zircon-type ZrSiO₄, Y substituting for Zr next to interstitial H (Y_Zr–Hᵢ), charge 0, C1 symmetry, local vibrational mode: the 3rd highest of 4, in a phonon gap by HSE06 at r²SCAN's lattice (remark: its lab check passed, but had no case like this; the structure may be metastable in r2SCAN) -> ν_harm 789 cm⁻¹
NiSi2 (Fm-3m), Os migration by the vacancy mechanism, on Ni's site, paired with a vacancy of Ni by RPBE on r²SCAN geometries (remark: the same calculation in r2SCAN missed its lab check) -> activation energy for diffusion with a frozen-in vacancy concentration 3.93 eV
In-Ga-Zn oxide (amorphous, 1:4:1 metal atomic ratio), H that isn't a hydroxyl's at an O vacancy holding one H (charge 0; with one electron trapped on metals) by r2SCAN (remark: not checked against measurements; a learned potential made the glass; such forms are almost never the stable ones; most sites may ionize in a larger cell; some sites aren't minima in HSE06; some sites have a separate and much higher structure than the next lower charge's) -> A_iso, ¹H (mean, 3 sites bonded to 1 In and 1 Ga) 55 MHz
zinc-blende ZnSe (F-43m), Al on Zn's site next to Li on Zn's site, charge 0, atom: Li with 4 Se at 2.46 to 2.51 Å, part of the defect by r²SCAN ΔSCF (remark: such values missed their lab check, which had only other elements) -> Li 1s core-level binding energy shift relative to substitutional Li on the Zn site in charge state -1 0.42 eV, Li 1s initial-state CLS vs. Li_Zn (q = -1) 0.41 eV, Li 1s XPS shift due to final-state effects (referenced to lithium substituting for zinc in the -1 charge state) 0.01 eV
a-SrTiO₃, reaction Sr-O + H2 → Sr-H + H-O of one molecule with one Sr-O bond, at one 2.48 Å bond picked as typical, with the attacked Sr bonded to 6 O, and the leaving O to 1 Ti and 3 Sr at angles of 99°, 110° and 149° to the bond by r²SCAN on r²SCAN+rVV10 geometries (remark: the same calculation in r2SCAN+rVV10 missed its lab check on reaction energies; a learned potential made the glass; other bonds change too; the search is unsure in glasses with a metal; reducing the cations instead may be far more favourable; the attacked bond doesn't fully break) -> overall reaction energy from the free gas molecule and guest-free glass to the product (negative if downhill) 1.05 eV
P-4m2 GaAlAs₂ doped with 1.4×10²¹ cm⁻³ Mg (12.5% of the Ga sites), ordered alloy, periodic array of neutral dopants, at the undoped r2SCAN lattice, no spin-orbit coupling by HSE06 on r²SCAN geometries (remark: not checked against measurements) -> Γ-valley energy relative to the conduction band minimum in the undoped host 0.049 eV, change in Γ-valley energy upon doping, measured from the conduction band edge 0.020 eV, undoped-host energy of the Γ–M conduction valley 0.94 of the way from Γ toward M, measured from the CBM 0.254 eV, change upon doping in the energy offset from the CBM of the conduction valley at fractional position 0.94 on the path from Γ to M -0.102 eV
4-atom Mg cluster on θ-TaN(0001) with a full layer of NH in the sites of the next N, lowest form found, unreacted with the surface by r²SCAN+rVV10 (remark: this method missed its lab check; rests on an intact structure that is metastable against reacting with the surface; the program warned about an electronic state; the slab's magnetism may be an artefact; an idealized termination) -> island binding energy per atom with respect to well-separated adatoms (> 0 if bound) -0.31 eV, detachment energy of one atom to an isolated adatom -0.78 eV, ΔE per atom relative to bulk metal 0.13 eV, cohesive energy per atom of the adsorbed cluster, including its bonding to the surface, vs. free atoms (positive = bound) 1.69 eV, fragmentation energy into adsorbed clusters of 2 and 2 atoms -1.06 eV
4H-SiC (P63mc), Be on Si's site next to S on C's site, 4H polytype, charge +1, spin 1/2, on the hexagonal site of Si and the quasi-cubic site of C, about C1 symmetry, nucleus: Si with 4 C at 1.87 to 1.89 Å, 1.87 Å from the atom with the most spin, the lower in isotropic coupling's size of 2 such by DD-PBE0 on HSE06 geometries -> site spin magnetisation (Voronoi-cell integration) 0.003 electrons
gas-phase protolysis TiHCpCl2 + H2 → TiH2CpCl + HCl by CCSD(T)//ωB97X-D3(BJ) (remark: the same calculation in ωB97M-V missed its lab check on transition metals' reaction enthalpies) -> ΔHr(T = 298 K) 184.6 kJ mol⁻¹
RuO(NH₂)F₃ + NH₃ → RuO(NH₂)₂F₂ + HF (gas-phase protonolysis) by ωB97M-V//ωB97X-D3(BJ) (remark: this method missed its lab check on activation energies) -> H(TS) − H(separated reactants) at 298 K on the singlet (S = 0) surface -23.6 kJ mol⁻¹
AlSb (F-43m) with C replacing 1.56% of the Sb atoms (2.7×10²⁰ cm⁻³), periodic array of neutral dopants, at the undoped r2SCAN+rVV10 lattice, no spin-orbit coupling by LAK on r²SCAN geometries (remark: the same calculation in HSE06 missed its lab check) -> optical effective mass of the undoped host at the same hole concentration in the rigid-band approximation 0.405 m₀, unscreened plasma energy of the undoped host in the rigid-band approximation at the same hole concentration 0.954 eV
monoclinic zirconia (#14), Ca substituting for Zr next to F substituting for O (Ca_Zr–F_O), charge 0, spin 1/2, on the O site with 3 Zr at a mean 2.09 Å, about C1 symmetry, nucleus: Zr with 7 O at 2.05 to 2.30 Å, 4.03 Å from the atom with the most spin by HSE06 (remark: this charge is never the stable one; the isotropic part lacks core polarization) -> ⁹¹Zr anisotropic hyperfine coupling constant b (A∥ = a + 2b) -3.84 MHz